Calculated properties

MnBr2 (P-3m1)
functional: r2SCAN+rVV10
largest atomic magnetic moment: 4.49 μB
μ0M: 0.00 T
E(lowest non-FM order) − E(FM): -4.5 meV per magnetic atom
experiment: ordered moment 5 μB (trigonal, for Mn, 1.35 K)